Crystal	Symmetry	Functional	Result
monoclinic CaDy16HfS20Se7	Cm	r2SCAN	density 5.46 g/cm³
monoclinic NF3·HF	Cm	r2SCAN+rVV10	density 2.11 g/cm³; signed distance to the hull of all other phases (positive above) 55 meV/atom; cohesion energy 2.67 eV per atom
Cu4Cd2Zn	R-3	r2SCAN	density 9.01 g/cm³; signed distance to the hull of all other phases (positive above) 34 meV/atom; cohesion energy 2.76 eV per atom; density of states at the Fermi energy 0.38 per eV per atom
orthorhombic NO32W12	Amm2	r2SCAN	density 7.44 g/cm³; signed distance to the hull of all other phases (positive above) 44 meV/atom; cohesion energy 6.46 eV per atom; density of states at the Fermi energy 0.18 per eV per atom
monoclinic MgNiO4Pd	P2/m	r2SCAN+U	density 5.59 g/cm³; signed distance to the hull of all other phases (positive above) 9 meV/atom
monoclinic BaCl6Cs2Ge	Cm	r2SCAN	density 3.34 g/cm³; signed distance to the hull of all other phases (positive above) 58 meV/atom; cohesion energy 3.56 eV per atom
monoclinic Cu7Ni4O14Ti2V	C2/m	r2SCAN	density 5.71 g/cm³; signed distance to the hull of all other phases (positive above) 22 meV/atom; cohesion energy 5.11 eV per atom
tetragonal N5NbSc4	I4/m	r2SCAN	density 5.11 g/cm³; signed distance to the hull of all other phases (positive above) 36 meV/atom; density of states at the Fermi energy 0.25 per eV per atom